First-principles data

Formula; System; Theory; Remark; Result
unsupported r-HfO₂(111) film (R3, 5 cation layers); per 44 Å² surface cell, 1 O replaced with F on the negative polar face and as many F⁻ added to the positive one, axes of the 5.1 × 5.1 × 5.1 Å cell; r2SCAN+rVV10; "not checked against measurements; it may have no barrier to the lower form; only metastable"; "average bond length d_avg of O coordinated to 4 metal atoms at the surface with positive polarization charge 2.16 Å; mean QTAIM charge of O with 4 nearest-neighbour cations at the polarisation's positive face -1.34 e"
unsupported 6-cation-layer Hf₀.₅Zr₀.₅O₂ (001) slab cleaved from the tetragonal P42/nmc phase; Miller indices referred to a 3.6 × 3.6 × 5.2 Å cell, alternating Hf and Zr planes, 1 NH₃ adsorbed per 26 Å² cell on each surface; r2SCAN+rVV10; "not checked against measurements; the film left that phase as it relaxed, and what it became depends on the search"; "mean cation–O bond length for 4-coordinate O at the surface 2.21 Å; average Bader charge of 4-fold coordinated surface O -1.36 e"